First-principles data

Al(CH₃)₂Cl* → Al(CH₃)₂* + Cl* on Ta-precovered, Al-terminated Al₃Ta(110) (17.9 Ta/nm²), 1.4 nm² surface supercell
functional: optB88-vdW//rev-vdW-DF2
remark: the same calculation in rev-vdW-DF2 missed its lab check on clean surfaces' barriers; the clean surface was searched harder than the layer; no saddle was found on the path; the clean surface's value is doubtful
ΔE_max of the proposed path (covered − clean surface, gas-phase reference): -2.26 eV

reaction Rh(CH2CHCHCH2)(Cp)* → Rh(Cp)* + CH2CHCHCH2* on Rh(111) precovered with 12.7 H per nm², 1.57 nm² surface supercell
functional: r2SCAN+rVV10//rev-vdW-DF2
remark: the same calculation in rev-vdW-DF2 missed its lab check on clean surfaces' barriers; no saddle was found on the path; the slab's lower magnetic state isn't used; the clean surface's value is doubtful
ΔE_max of the proposed path (covered − clean surface, gas-phase reference): 2.08 eV